HSE06 on r2SCAN geometries run on a-InGaZnO₄ (cooling rate 270 K/ps), O atom (bonded to 1 In, 1 Ga and 1 Zn; 3.11 Å from the defect) at an O vacancy (charge +2; the missing O was bonded to 2 In and 1 Ga; nearest metals Ga at 2.1 Å, In at 2.4 Å, In at 2.8 Å, Ga at 3.5 Å and In at 3.8 Å) (remark: such values missed their lab check; a learned potential made the glass; includes a lasting rearrangement of the glass) finished: ¹⁷O quadrupole coupling C_Q (eQV_zz/h) = 4.58 MHz